First-principles data

Q: What does HSEsol give for La2Ir4NiGe3 (P-4m2)?
A: The average DOS within approximately ±0.4 eV of the Fermi level is 0.434 states/eV per atom.

Task: estimate the PBEsol result for Fr2Na3Br5 (C2/m).
Answer: frequency of the lowest Γ-point optical mode (negative values denote imaginary frequencies) 33.67 1/cm

Q: What does PBEsol give for Na2ZnPH (P21/m)?
A: The atomic volume is 16.8 Å³ per atom.

Q: What does r2SCAN+SOC give for a Sb_Ge center in A15 V3Ge (1-in-8 replacement)?
A: The substitutional energy is 0.52 eV.